amorphous Ga-Zn mixed oxide with a molar Ga-to-Zn ratio of 5:1, O atom (bonded to 3 Ga; 3.07 Å from the defect) at an O vacancy holding one H (charge +1; as H on metal; the missing O was bonded to 3 Ga; nearest metals Ga at 1.9 Å, Ga at 2.0 Å, Ga at 2.1 Å, Ga at 3.0 Å and Ga at 3.5 Å) by r²SCAN (remark: not checked against measurements; a learned potential made the glass; without the cell's charged background, about 0.2 eV higher per unit of positive charge; with the core hole its sign may differ) => initial-state O 1s core-level binding energy shift relative to the O average in the defect-free film 0.14 eV, initial-state contribution to the O 1s binding energy shift, referenced to the same atom with no defect present 0.21 eV